Simulation summary

With DFT (r2SCAN), we obtain for Hg3PI3 [Pm] a mh* (harmonic average over directions) of 0.236 mₑ.
Calculations on Ti2Pd2GeSi [R3m] with DFT (r2SCAN) yield a mh* (harmonic average over directions) of 0.824 mₑ.
Calculations on Ba4Tl3InP4 (barium thallium indium phosphide) [Cm] with DFT-PBEsol yield a mh* (harmonic average over directions) of 0.465 mₑ, a modulus of rigidity (Hill average) of 21.98 GPa, a Hill-averaged Young's modulus of 55.45 GPa, an isotropic Poisson ratio (VRH) of 0.262 and a speed of sound (longitudinal, polycrystalline) of 3.288 km s⁻¹.
With LDA+U, we obtain for Mg2Zn3Se5 [R3m] a mh* (harmonic average over directions) of 0.353 mₑ.
With WC, we obtain for SrRuHgH6 [R3m] a mh* (harmonic average over directions) of 3.791 mₑ.
Calculations on Cu3TaS3Te [R3m] with DFT (r2SCAN) yield a mh* (harmonic average over directions) of 0.626 mₑ.
With DFT-PBEsol, we obtain for BiSbTi4O11 [Cm] a mh* (harmonic average over directions) of 2.024 mₑ and an ω_max(Γ) of the simulation cell of 894.7 cm^-1.
Calculations on Cs3Li3P2 [R-3m] with SCAN+rVV10 yield a mh* (harmonic average over directions) of 2.126 mₑ.
Calculations on Zr2CN4 [P-3m1] with DFT (r2SCAN) yield a mh* (harmonic average over directions) of 2.568 mₑ, a modulus of rigidity (Hill average) of 32.05 GPa, a Hill-averaged Young's modulus of 90.49 GPa, an elastic stiffness constant C11 of 232.0 GPa and an elastic stiffness constant C12 of 147.4 GPa.
With DFT (LDA), we obtain for Sr2SeH2 [I4/mmm] (remark: doubtful) a mh* (harmonic average over directions) of 0.879 mₑ.
With rMS-RPBEl, we obtain for ordered Li3Sb0.5As0.5 [P4/mmm] (1 + 1 superlattice) a mh* (harmonic average over directions) of 0.316 mₑ.
Calculations on ordered Mg0.2Zn0.8S [R3m] with rev-vdW-DF2 yield a mh* (harmonic average over directions) of 0.442 mₑ.
Calculations on Rb2NaInF6 (rubidium sodium indium fluoride) [I4/m] with BLYP+D3(BJ) (remark: doubtful) yield a mh* (harmonic average over directions) of 3.485 mₑ.
With DFT-PBEsol, we obtain for ScYTl2Te3S [Pm] a mh* (harmonic average over directions) of 0.245 mₑ, a modulus of rigidity (Hill average) of 21.96 GPa, a Hill-averaged Young's modulus of 54.76 GPa, an isotropic Poisson ratio (VRH) of 0.247 and a speed of sound (longitudinal, polycrystalline) of 3.125 km s⁻¹.
With mBJ, we obtain for CrAlCl6 (chromium aluminum chloride) [R-3] (remark: doubtful) a mh* (harmonic average over directions) of 4.767 mₑ.
Calculations on the Rb-Pt compound Rb2Pt [Fm-3m] with WC (remark: doubtful) yield a mh* (harmonic average over directions) of 6.612 mₑ.
With rVV10, we obtain for ZrHf2S2Se4 [P-3m1] a mh* (harmonic average over directions) of 0.264 mₑ, a modulus of rigidity (Hill average) of 23.41 GPa, a Hill-averaged Young's modulus of 57.99 GPa, an elastic stiffness constant C11 of 118.2 GPa and an elastic stiffness constant C12 of 25.10 GPa.
With r2SCAN+rVV10, we obtain for Cd2Nb2S7 (cadmium niobium sulfide) [C2/m] (remark: doubtful) a mh* (harmonic average over directions) of 0.536 mₑ.
With HSEsol, we obtain for Ba2AlNbO6 (barium aluminum niobium oxide) [Fm-3m] (remark: doubtful) a mh* (harmonic average over directions) of 1.173 mₑ.
Calculations on K2AlH5 (potassium aluminum hydride) [P4/mmm] with HLE16 yield a mh* (harmonic average over directions) of 1.395 mₑ.
Calculations on SrMgCdAs2O8 [R3] with DFT-PBEsol (remark: doubtful) yield a mh* (harmonic average over directions) of 3.625 mₑ.
With PBEsol+D3(BJ), we obtain for Mg2SnGe2O8 [C2/m] a mh* (harmonic average over directions) of 2.812 mₑ.
With DFT (r2SCAN), we obtain for Ca2ZnWO6 (calcium zinc tungsten oxide) [I4/m] a mh* (harmonic average over directions) of 0.739 mₑ.
Calculations on K2Ca2PAs [P4mm] with DFT (r2SCAN) (remark: doubtful) yield a mh* (harmonic average over directions) of 1.415 mₑ.
With GLLB-SC, we obtain for BaSrSbCl [R3m] a mh* (harmonic average over directions) of 0.741 mₑ.
Calculations on HfZrTi2S8 [P3m1] with rVV10 (remark: doubtful: the gap is so narrow that the bands may be inverted) yield a mh* (harmonic average over directions) of 0.663 mₑ.
With SG4, we obtain for PtSe6Br2 [P-1] a mh* (harmonic average over directions) of 0.857 mₑ.
With vdW-DF3-opt2, we obtain for Ag2ScBO4 [I-4] (remark: doubtful) a mh* (harmonic average over directions) of 1.911 mₑ.
Calculations on TiPtO4 (titanium platinum oxide) [I41md] with vdW-DF-C09 yield a mh* (harmonic average over directions) of 1.364 mₑ.
Calculations on Hg3S2Se [C2/c] with DFT-PBEsol (remark: doubtful) yield a mh* (harmonic average over directions) of 0.667 mₑ.
With rMGGAC, we obtain for KLiSO4 [F-43m] (remark: doubtful) a mh* (harmonic average over directions) of 2.705 mₑ.
With hybrid DFT (HSE06), we obtain for Ba5SrS2Se4 [C2/m] a mh* (harmonic average over directions) of 0.519 mₑ and an E_mix (ref. Ba3SSe2 and Sr3SSe2, both Immm) of 8.295 meV per atom.